- TaNb$_{6}$ intermetallic (space group No. 139), (100)-oriented surface, 4.9 Å thick layer: r2SCAN γ$_{surf}$ 2.39 J/m2
- Nb$_{6}$Mo$_{5}$Pt intermetallic (space group No. 71), (001)-oriented surface, 20.3 Å thick layer: HSE12 (remark: doubtful: it includes the strain energy of another functional's geometry) γ$_{surf}$ 3.34 J/m2
- Cs$_{2}$N$_{3}$Br (space group No. 127), (100)-oriented surface, 6.3 Å thick layer: HSE06 γ$_{surf}$ 0.13 J/m2
- HfZr$_{4}$Zn intermetallic (space group No. 123), (110)-oriented surface, 6.6 Å thick layer: BEEF-vdW (remark: doubtful: it includes the strain energy of another functional's geometry) γ$_{surf}$ 1.60 J/m2
- Ni2AuIn4 (space group R-3m), (10-11) surface, 7.2 Å film: PBEsol γ$_{surf}$ 0.94 J/m2
- molybdenum cobalt nickel silicide (MoCoNi$_{2}$Si$_{5}$) (space group No. 119), (100)-oriented surface, 5.6 Å thick layer: HSE06 (remark: doubtful: it includes the strain energy of another functional's geometry) γ$_{surf}$ 1.89 J/m2
- Sc$_{7}$Ge$_{2}$Te$_{2}$ (space group No. 44), (010)-oriented surface, 6.9 Å thick layer: HSE06 (remark: doubtful: it includes the strain energy of another functional's geometry) γ$_{surf}$ 1.49 J/m2
- rock-salt thorium monocarbide (space group No. 225), (001)-oriented surface, 5.3 Å thick layer: rev-vdW-DF2 (remark: doubtful: it includes the strain energy of another functional's geometry) γ$_{surf}$ 1.01 J/m2
- LaZnAsN (space group P63mc), (11-20) surface, 10.0 Å film: GAM (remark: doubtful: it includes the strain energy of another functional's geometry) γ$_{surf}$ 0.52 J/m2
- Mg$_{8}$ScPt$_{6}$ intermetallic (space group No. 148), (0001)-oriented surface, 10.8 Å thick layer: r2SCAN γ$_{surf}$ 0.99 J/m2
- potassium iridium sulfide (KIrS$_{2}$) (space group No. 166), (11$\bar{2}$0)-oriented surface, 3.7 Å thick layer: optB86b-vdW (remark: doubtful: it includes the strain energy of another functional's geometry) γ$_{surf}$ 0.82 J/m2
- Sc3Ru2Co (space group P4/mmm), (101) surface, 11.9 Å film: r2SCAN γ$_{surf}$ 2.26 J/m2
- Ga-III (space group I4/mmm), (110) surface, 6.0 Å film: LDA (remark: doubtful: it includes the strain energy of another functional's geometry) γ$_{surf}$ 0.80 J/m2 [experimental value: Ga (Cmce): mean surface energy 0.767 J/m² (283 to 293 K)]
- lanthanum platinum copper germanide (La$_{2}$PtCuGe$_{4}$) (space group No. 38), (010)-oriented surface, 4.3 Å thick layer: HSE06 (remark: doubtful: it includes the strain energy of another functional's geometry) γ$_{surf}$ 1.09 J/m2
- Ta$_{5}$W$_{4}$Al intermetallic (space group No. 123), (110)-oriented surface, 9.2 Å thick layer: HSE12s (remark: doubtful: it includes the strain energy of another functional's geometry) γ$_{surf}$ 3.00 J/m2
- In$_{2}$B$_{2}$PAs$_{3}$ (space group No. 8), (010)-oriented surface, 5.6 Å thick layer: r2SCAN γ$_{surf}$ 0.32 J/m2